| Compound | Case | Functional | Remark | Surface energy per unit area [J/m²] |
|---|---|---|---|---|
| rhombohedral MoB2 | (11-20) surface, 4.5 Å film | r2SCAN | doubtful: it includes the strain energy of another functional's geometry | 3.07 |